Simulation summary

Formula & Space group & Theory & E$_{mix}$ (ref. Bi$_4$Te$_3$ and As$_4$Te$_3$, both R$\bar{3}$m) [meV per atom] \\
\hline
monoclinic Bi$_3$As$_5$Te$_6$ & Pm & r2SCAN & 11.84 \\